W2Co3Cu (space group R-3m) | r2SCAN (remark: doubtful: the cells may be in different spin or electronic states, so their differences needn't come from the stated change) | density of states within about 0.2 eV of the Fermi level 0.853 states/eV per atom | shear modulus (Hill average) 104.6 GPa | Young's modulus (Hill average) 275.8 GPa | elastic constant C11 432.0 GPa | elastic constant C12 190.1 GPa | elastic constant C13 162.1 GPa